[r²SCAN+D3(BJ)-ATM] LuPd₂Si(100) [Pnma, No. 62], 10.7 Å film: work function = 4.51 eV
[HSE06] Pd₃Ge₄(112̄0) [R3̄m, No. 166], 7.9 Å film: work function = 4.65 eV
[r2SCAN] ZrTiSn(001) [I4/mmm, No. 139], 7.8 Å film: work function = 3.31 eV
[r2SCAN] MgLa₂Pt₂Al₃(010) [Cm, No. 8], 4.3 Å film: work function = 3.41 eV
[LDA] In3SbTe2 [Immm], (100) surface, 4.3 Å film (remark: doubtful): work function = 4.73 eV
[WC] L10 VPt(110), 9.4 Å film: work function = 4.75 eV
[PBEsol] Pt3Cu2 [P-3m1], (10-10) surface, 7.0 Å film: work function = 5.21 eV
[HISS] Sn5As4P [I4/mmm], (100) surface, 6.0 Å film (remark: doubtful: the cell's symmetry or starting geometry may have kept it from a lower structure): work function = 4.90 eV
[r²SCAN+D4] AgCu₄(110) [I4/mmm, No. 139], 7.5 Å film: work function = 4.48 eV
[PBEsol] Sc3CP [Cmcm], (110) surface, 10.0 Å film: work function = 3.36 eV
[HSE06] BaSr₄Ca₈(100) [C2/m, No. 12], 12.6 Å film: work function = 2.73 eV
[HSE06] SrRuGe3 [I4mm], (100) surface, 6.6 Å film: work function = 3.93 eV
[r2SCAN] Li₂CuSn₂(101) [I4₁/amd, No. 141], 8.6 Å film: work function = 3.70 eV
[r2SCAN] Ca₂Fe₂Ge₂N(010) [C2/m, No. 12], 5.9 Å film: work function = 3.86 eV
[HSE06] PtNiO2 [R-3m], (11-20) surface, 8.5 Å film (remark: not the ground state; doubtful): work function = 4.86 eV
[HSE12s] MgRh₂Zn₂, (100) film, about 14 Å thick (on the ordered crystal's own axes), with In for the outermost Zn: work function = 4.01 eV
[optB88-vdW] Hf₂Rh₂Au(100) [P4/mbm, No. 127], 11.0 Å film: work function = 3.70 eV
[PBEsol] Sc₄O(110) [Cmce, No. 64], 5.6 Å film: work function = 3.00 eV
[PBEsol] ScPtAgZn(110) [F4̄3m, No. 216], 11.3 Å film: work function = 4.22 eV
[PBEsol] Ta₂Ni₃Ge(101̄0) [P6₃/mmc, No. 194], 12.6 Å film: work function = 4.49 eV
[r2SCAN] CeTeCl, (001) film, about 8 Å thick, with S for the outermost Te: work function = 5.18 eV
[PBEsol] Ag7Cu2 [P-1], (001) surface, 12.0 Å film: work function = 4.44 eV
[r2SCAN] Sc₂RhGa₃(101̄0) [P6₃/mmc, No. 194], 9.1 Å film: work function = 3.52 eV
[r²SCAN+D3(BJ)] NbAsSe5 [P21/m], sheet, 2 layers: work function = 4.79 eV